Compound & Case & Theory & Remark & ΔE (P_up state minus P_down state) [J m-2] \\
\hline
ferroelectric o-phase (Pca21) Hf0.5Zr0.5O2 (001) layer between two grounded Ti-terminated TiN (111) contacts & 8 cation planes thick, ordered alloy, rock-salt TiN strained to fit the film, abrupt single-domain model, polarization counted from cubic fluorite, with 1/2 O removed for each outermost cation at its top interface & spin-polarized r2SCAN+rVV10 on geometries relaxed without spin & not checked against measurements & -0.02 \\